Calculated properties

r2SCAN+rVV10 gives amorphous Hf59Si30Al11 oxide (remark: a learned potential made the glass) an amorphous limit of thermal conductivity (Cahill–Pohl) at 300 K of 0.89 W m⁻¹ K⁻¹, a high-temperature amorphous limit of thermal conductivity (Cahill–Pohl) of 0.98 W m⁻¹ K⁻¹, a longitudinal speed of sound of 4.61 km/s and a v_T of 2.56 km/s.
r2SCAN+rVV10 predicts that amorphous Zr36Hf26La26Mg12 oxide (remark: a learned potential made the glass) has an amorphous limit of thermal conductivity (Cahill–Pohl) at 300 K of 0.91 W m⁻¹ K⁻¹, a high-temperature amorphous limit of thermal conductivity (Cahill–Pohl) of 1.0 W m⁻¹ K⁻¹, a longitudinal speed of sound of 5.07 km/s and a v_T of 2.63 km/s.